Crystal  Case  Functional  d_min(Mo-Rh) [angstrom]  net Bader charge of the Mo solute atom [e]  Expansion normal to the boundary relative to the clean boundary [angstrom]
Mo solute at the fcc Rh Σ3 (111)[1-10] STGB (coherent twin)  substitutional solute on the Rh site, 1.33 atoms nm⁻²  r²SCAN  2.66  1.08  0.01